Simulation summary

## AsMg6P2Sb in C2/m
PBEsol results
remark: doubtful: the cell and its end members may not have kept one structure
E_mix (ref. Mg6P3As and Mg6Sb3As, both R-3m): 3.365 meV per atom